Compound & Symmetry & Theory & Remark & ΔE_mix vs. P1 Cu₂InAlS₃Se and P1 Cu₂InAlS₃Te [meV atom⁻¹] \\
\hline
Cu₄In₂Al₂S₆TeSe & P1 & DFT (LDA) & doubtful: it includes the strain energy of another functional's geometry & 2.584 \\